Compound; Space group; Case; Functional; Remark; Result
cubic Al3LaO8Pb2; No. 224; -; r²SCAN; -; "density ρ 5.73 g/cm³; decomposition energy ΔE_d (compound minus competing phases) 13 meV per atom; cohesive energy E_c 5.89 eV per atom"
monoclinic SSe8; No. 5; temperature: 300; Boltzmann equation in r²SCAN+rVV10; relaxed again to a volume 9% smaller than its try's; "isotropic average of the lattice thermal conductivity tensor at 300 K (Boltzmann transport, r2SCAN meta-GGA) 1.59 W/m·K; 300 K lattice thermal conductivity (LTC) in the lowest-κ direction from r2SCAN Boltzmann transport calculations 0.71 W/m·K; anisotropy factor κ_lat(max)/κ_lat(min) at T = 300 K from the BTE with the r2SCAN meta-GGA 4.48; average phonon linewidth-to-frequency ratio at 300 K from the Boltzmann transport equation with r2SCAN 3.08 %; r2SCAN BTE coherent share of κ_lat at 300 K 10.67 %"